Computed values

1. monoclinic zirconium dioxide, Sr substituting for Zr: DD-RSH-CAM (remark: this charge state isn't settled) nearest-neighbor Sr-O distance (charge state +2) 2.31 Å, distance of the Sr atom from the lattice site, charge +2 0.74 Å, nearest-neighbor Sr-O distance (charge state +1) 2.30 Å, distance of the Sr atom from the lattice site, charge +1 0.27 Å, nearest-neighbor Sr-O distance (charge state 0) 2.29 Å, distance of the Sr atom from the lattice site, charge 0 0.19 Å